Computed values

Within r2SCAN+rVV10, the reaction O-Cu(dmap)* + N2H4 → O-Cu(NHNH2)* + Hdmap (co-reactant's ligand exchange; following O-H* + Cu(dmap)2 → O-Cu(dmap)* + Hdmap; the grafted Cu is bonded to one O and one OH of the surface; dmap = 1-dimethylamino-2-propoxo) on α-cristobalite SiO2(101) surface with a single-silanol density of 4.9 nm⁻² (1.63 nm² surface cell) (remark: not checked against measurements; the reference surface relaxed to a lower form) is found to have an adsorption energy before reaction (negative if bound) of -0.95 eV, a reaction energy (from the separated reactants to the separated products) of 1.01 eV, a reaction energy (from the separated reactants to the separated products, at the best site found) of 0.74 eV, a reaction energy (from the separated reactants to the adsorbed products, before desorption) of -0.07 eV and a desorption energy of the gaseous product of 1.09 eV.